Calculated properties

* free-standing (111) slab of polar orthorhombic (Pca21) Hf$_{0.5}$Zr$_{0.5}$O$_2$ with 8 cation layers, polar axis c, Hf and Zr in alternate planes, with 4 H2O taken up on each face and 1 × (H⁺ taken off on the positive face and H⁺ added on the negative face) per 45 Å² cell: LDA on r2SCAN+rVV10 geometries (remark: not checked against measurements) surface energy (mean of both faces, relative to the crystal and free H2O at 0 K) -0.7 J/m², energy relative to the bulk monoclinic (P21/c) phase and free H2O at 0 K -87.1 meV per cation, energy of the crystal that it was cut from relative to the bulk monoclinic (P21/c) phase 43.3 meV per cation, energy change from the bare film (per cell, taking up H2O, negative if favorable) -13.715 eV
* the reaction MoO(C6H6)* → Mo(C6H6)* + O* on Mo(110): rev-vdW-DF2 (remark: this method missed its lab check; the saddle has no imaginary mode on a rigid slab; the barrier may be too low, as DFT didn't follow the whole path) activation barrier from the adsorbed reactant 0.86 eV
* dissociative ionization of gaseous Co(CO)$_3$ by electron impact to give Co(CO)$_2$ + CO⁺ + 2 e⁻: PBE0-D3(BJ)//ωB97X-D3(BJ) (remark: not checked against measurements; the double hybrid and the other functionals disagree) thermochemical threshold energy at 0 K 15.40 eV
* gaseous WO2(NMe2)2⁺, doublet, cation of: bis(dimethylamido)dioxotungsten: ωB97X-D3(BJ) W-O distance (center to ligand) 1.700 Å, shortest W-N distance (center to ligand) 1.918 Å, longest W-N distance (center to ligand) 2.074 Å, N-W-N angle 105 degrees, smallest N-W-O angle 107 degrees, largest N-W-O angle 112 degrees
* H⁻ production by DEA to gas-phase HCNH with HCN as the neutral fragment, parent molecule: iminomethyl radical: PBE0-D3(BJ)//ωB97X-D3(BJ) (remark: not checked against measurements) thermochemical threshold energy at 0 K 0.39 eV
* W [Im$\bar{3}$m, #229], in uniaxial strain normal to (110), lateral lattice held: r²SCAN distance between the W-W neighbours that the load stretches most (at 0% tensile strain) 2.743 Å, distance between the W-W neighbours that the load stretches most (at 1.2% tensile strain) 2.765 Å, distance between the W-W neighbours that the load stretches most (at 3% tensile strain) 2.798 Å, distance between the W-W neighbours that the load stretches most (at 6% tensile strain) 2.853 Å, distance between the W-W neighbours that the load stretches most (at 9% tensile strain) 2.910 Å, distance between the W-W neighbours that the load stretches most (at 12% tensile strain) 2.966 Å
* gas-phase dissociative electron attachment e⁻ + SiMe2(NiPr2) → SiMe2 + NiPr2⁻: B2GP-PLYP-D3(BJ)//ωB97X-D3(BJ) (remark: not checked against measurements) thermochemical threshold energy at 0 K 2.11 eV
* dehydrated a-SiO$_2$ with 1.4 free OH groups per nm² and strained, exposed Si atoms, band of the rock of CH3 bonded to Si (mixed with the antisymmetric Si-C stretch of CH3 bonded to Si; the 3rd highest in wavenumber of 3 such; 3 modes per cell) at the reacting site after the step O-H* + SiMe3(NMe2) → O-SiMe3* + HNMe2, 1.5 nm² cell: rev-vdW-DF2 (remark: not checked against measurements; one small patch, and a learned potential made the glass; the product may have lower forms) infrared intensity (per cell, field normal to the surface) 1.6 km/mol
* H_i in a-Ga$_2$O$_3$, 180-atom sample no. 2, Fermi level at the conduction band minimum, against ½H2: HSE06 (remark: a learned potential made the glass; not checked against measurements) formation energy at the most stable site (charge +1) -0.04 eV, formation energy at the most stable site (charge -1, counting only the hydride at -1) -0.25 eV
* ZnO, O vacancy ($\mathrm{V_{O}}$), net spin 1 μB at charge +1 and 0 μB at charge 0: HSE06 (remark: one charge is never the lowest (negative U)) mass-weighted displacement ΔQ between the charge states (+1/0) 5.43 amu^½ Å, largest displacement of an atom between the charge states (+1/0) 0.36 Å
* m-HfO$_2$, Ru incorporated on the Hf sublattice ($\mathrm{Ru_{Hf}}$), charge +1, spin 3/2, about C1 symmetry: HSE06 net spin on all the Hf atoms 0.03 electrons, net spin on all the O atoms 0.81 electrons, net spin on all the Ru atoms 2.16 electrons
* hydroxylated monoclinic ZrO2(-111), with 4.5 bridging OH per nm², reaction BuPO3H2* → BuPO3H2 at a full inhibitor layer of butylphosphonic acid (bound by BuPO3H2 + OH* → PC4H10O3* + H2O; 4.5 per nm²), 1.33 nm² cell: optB88-vdW//r2SCAN+rVV10 (remark: r2SCAN+rVV10 missed its lab check on layers' densities and losses) reaction energy (to the separated products) 2.29 eV
* dissociation of adsorbed SiH$_2$CH$_3$ into adsorbed CH$_3$ and adsorbed SiH$_2$ on the Ru/Si-terminated (110) surface of CsCl-type RuSi: RPBE//rev-vdW-DF2 activation barrier from the adsorbed reactant 1.33 eV
* Cl substituting for Co at the coincidence interface of B20 CoSi(001) with N-terminated TiN(111), substituting on the most compressed Co site, one solute atom per 1.15 nm², matched at 6:15 surface cells, rotated by 0°, TiN strained by 1.5% and -2.4%: r²SCAN (remark: not checked against measurements; an idealized interface, with no sites tried inside the TiN; may not be fully relaxed; the host has moments that may be an artifact; the interface was relaxed in a higher electronic state; the solute relaxes over 1 Å off that site) segregation energy from a substitutional site in bulk CoSi (negative if bound) -4.38 eV
* dissociative attachment of an electron to an isolated Ge(CF$_3$) molecule yielding CF$_3$⁻ and atomic Ge: B2GP-PLYP-D3(BJ)//ωB97X-D3(BJ) (remark: not checked against measurements; an atom's spin-orbit lowering may be too small) thermochemical threshold energy at 0 K 0.88 eV
* YAl$_3$N$_4$ [Cm, #8], Co interstitial ($\mathrm{Co_{i}}$), an ordered alloy, with the pure elements as reservoirs: HSE06 (remark: a lower state may be missing; a hybrid suits this metal reservoir poorly; not checked against measurements) formation energy with Fermi level in mid gap 1.38 eV, most stable charge with Fermi level in mid gap 1 e, formation energy with Fermi level at valence band top (charge +3) -2.45 eV, formation energy with Fermi level at valence band top (charge +2) -1.67 eV, formation energy with Fermi level at valence band top (charge +1) -0.49 eV, formation energy with Fermi level at valence band top (charge 0) 2.30 eV
* substoichiometric polar Pca2_1 HfO$_2$ with uncompensated oxygen vacancies occupying 1.56% of the O sublattice, clamped to the polar phase's (001) plane at +2% biaxial strain, in its own lowest orientation, Hf32O63 cell: r2SCAN+rVV10 volume per cation site 33.81 Å³, mean in-plane stress (positive if tensile) 6.9 GPa
* 4H-SiC, P interstitial ($\mathrm{P_{i}}$), 4H polytype, charge +3: r²SCAN distance from P to C (the 3 nearest C) 1.81 Å, stretching force constant between P and C (the 3 nearest C) 10.9 eV/Å², distance from P to Si (the 3 nearest Si) 2.34 Å, stretching force constant between P and Si (the 3 nearest Si) 7.9 eV/Å², distance from P to Si (the 4th to 6th nearest Si) 2.37 Å, stretching force constant between P and Si (the 4th to 6th nearest Si) 9.3 eV/Å²
* Ti$_2$Cu [I4/mmm, #139], r2SCAN structure: LAK mean Fermi velocity 4.76 ×10⁵ m/s
* substitutional N at the O site in a-InGaZnO with In:Ga:Zn = 2:1:3, at an O site originally bonded to Ga at 1.86 Å, Zn at 1.95 Å, Ga at 1.95 Å: HISS (remark: a learned potential made the glass; not checked against measurements, and a related check on crystals missed; one site in one model) transition level below conduction band (+1/-1) 1.05 eV, transition level above valence band (+1/-1) 2.07 eV
* vacancy-compensated Y-doped rocksalt Zn$_{0.67}$Mg$_{0.33}$O (Y on 4.17% and vacancies on 2.08% of all cation sites), stress-free, one quasi-random Zn29Mg16Y2O48 cell: r²SCAN (remark: not checked against measurements) lattice constant a 4.277 Å
* low-density amorphous structure of InGaZnO$_4$ at 4.75 grams per cubic centimetre, O atom (bonded to 2 In and 1 Ga; 3.64 Å from the defect) at an O vacancy holding one H (charge +1; as H on metal; the missing O was bonded to 3 In; nearest metals In at 2.2 Å, In at 2.2 Å, In at 3.0 Å, Zn at 3.2 Å and In at 3.7 Å): r²SCAN (remark: such values missed their lab check; a learned potential made the glass; the sign means little, as η is near 1) quadrupole coupling C_Q of ¹⁷O 3.89 MHz, field-gradient asymmetry η 0.93
* organosilicate glass (SiCOH) with one methyl group to each Si (modelled as Si22C22O33H66), one NH3 molecule, at one cell's lowest site, centred 2.46 Å from the nearest atom of the undisturbed glass, closest contact H to O 2.27 Å, at rest: r2SCAN+rVV10 (remark: the glass is a bond-switching model) harmonic wavenumber of the guest with the glass held still (highest mode) 3560 cm-1, harmonic wavenumber of the guest with the glass held still (2nd highest mode) 3540 cm-1, harmonic wavenumber of the guest with the glass held still (3rd highest mode) 3430 cm-1, harmonic wavenumber of the guest with the glass held still (4th highest mode) 1660 cm-1, harmonic wavenumber of the guest with the glass held still (5th highest mode) 1640 cm-1, harmonic wavenumber of the guest with the glass held still (6th highest mode) 1090 cm-1
* Ir(111) with Mn on 1/4 of the lattice sites of the first layer: PBEsol (remark: the added element's arrangement is assumed) d-band centre of top-layer Ir relative to the Fermi level -2.11 eV, d-band centre of top-layer Mn relative to the Fermi level -0.63 eV
* ordered Ge$_{0.25}$Si$_{0.75}$ [P$\bar{4}$m2, #115], Pt incorporated on the Si sublattice ($\mathrm{Pt_{Si}}$), an ordered alloy, on the 1c site with 4 Si neighbours at a mean 2.36 Å: HSE06 (remark: this method missed its lab check on levels) zero phonon line (hole capture at charge -1) 0.68 eV, relaxation energy (hole capture at charge -1) 0.14 eV, mean phonon energy (hole capture at charge -1) 30 meV, lower bound on the Huang Rhys factor (hole capture at charge -1) 4.6, classical barrier to nonradiative capture (hole capture at charge -1) 0.51 eV, emission peak if radiative (hole capture at charge -1) 0.54 eV
* tetragonal SrTiO$_3$ [I4/mcm, #140], strontium–oxygen divacancy ($\mathrm{V_{Sr}}$–$\mathrm{V_{O}}$), charge +1, spin 1/2, on the O site with 4 Sr and 2 Ti at a mean 2.49 Å, about C1 symmetry, nucleus: Sr with 12 O at 2.64 to 2.96 Å, 2.94 Å from the atom with the most spin: HSE06 (remark: this charge is never the stable one; some of the distortion may be the host's own; the isotropic part lacks core polarization) principal ⁸⁷Sr hyperfine value (smallest in size) 2.04 MHz, principal ⁸⁷Sr hyperfine value (middle in size) 2.16 MHz, principal ⁸⁷Sr hyperfine value (largest in size) 2.59 MHz
* amorphous indium gallium zinc oxide with an atomic ratio of In:Ga:Zn = 5:1:6, O atom (neighbours Ga at 1.85 Å (which has 4 O), Zn at 1.94 Å (4 O), Zn at 1.99 Å (5 O)), defect-free, quenched sample 2, 1 eV broadening, energy scale calibrated to ZnO's measured peak: r2SCAN with half a core hole (remark: not checked against measurements; a learned potential made the glass) peak cross-section of the O K-edge absorption (1st of 2 peaks) 1.41 Mb, peak cross-section of the O K-edge absorption (2nd of 2 peaks) 0.93 Mb
* the gas-phase reaction BMe3(NCMe) → BMe3 + MeCN, NCMe: acetonitrile: CCSD(T)//PBE0-D3(BJ) bond dissociation enthalpy at 298 K 16.1 kJ/mol
* lone Ru adatom at a square-microfaceted A step on Ag(111): transition-state theory on PBEsol with r2SCAN+rVV10's prefactor (remark: the same calculation in r2SCAN+rVV10 missed its lab check on barriers; the adatom is metastable, as it's lower once it enters or rearranges the surface) rate per path of hopping along the step's foot (25 °C) 3000 s⁻¹, rate per path of hopping along the step's foot (100 °C) 200000 s⁻¹, rate per path of hopping along the step's foot (250 °C) 2.4e+07 s⁻¹, rate per path of hopping along the step's foot (400 °C) 3.4e+08 s⁻¹
* HfSiO4 [I41/amd], B on Hf's site: DD-RSH-CAM distance from the B atom to its nearest neighbour, O (charge +3) 1.37 Å, displacement of the B atom from the lattice site (charge +3) 1.46 Å, distance from the B atom to its nearest neighbour, O (charge +2) 1.36 Å, displacement of the B atom from the lattice site (charge +2) 1.49 Å, distance from the B atom to its nearest neighbour, O (charge +1) 1.37 Å, displacement of the B atom from the lattice site (charge +1) 1.46 Å
* free pair of neutral boron and thallium atoms, lowest electronic state found, spin-unrestricted: scalar-relativistic r2SCAN net number of unpaired spins (0.2 Å apart) 0.00, net number of unpaired spins (0.25 Å apart) 0.00, net number of unpaired spins (0.3 Å apart) 0.00, net number of unpaired spins (0.35 Å apart) 0.00, net number of unpaired spins (0.4 Å apart) 0.00, net number of unpaired spins (0.45 Å apart) 0.00
* Ru(OH)* → Ru* + OH* on the Ru(0001) surface: harmonic transition-state theory on RPBE//rev-vdW-DF2 log10 of the forward rate constant in s⁻¹ (200 °C) 1.3, log10 of the forward rate constant in s⁻¹ (300 °C) 3.2, log10 of the forward rate constant in s⁻¹ (400 °C) 4.5, log10 of the backward rate constant in s⁻¹ (300 °C, per site at unit coverages) 10.1